Calculated properties

copper silver cobalt bromide CuAgCoBr4 (space group I-4, No. 82), [110] axis strained uniaxially by -1.5% by HSE06 (remark: without LO-TO splitting) -> highest zone-center phonon 231 cm-1
magnesium arsenide MgAs2 (space group I4_122, No. 98), under 1 GPa pressure by PBEsol -> lowest optical phonon at the zone centre (negative if imaginary) 72.27 cm⁻¹, mean lattice thermal conductivity at 300 K 3.621 W/(m K), lattice thermal conductivity across the c axis at 300 K 2.987 W/(m K), lattice thermal conductivity along the c axis at 300 K 4.889 W/(m K), mean lattice thermal conductivity at 300 K with a single isotope of each element 3.640 W/(m K)
Mn3HgS2Se2 (space group R3m, No. 160) by WC (remark: not the ground state) -> calculated band gap 0.00 eV
Ir2ZnAl intermetallic (space group P4/mmm, No. 123) by HSE06 -> bulk modulus 240 GPa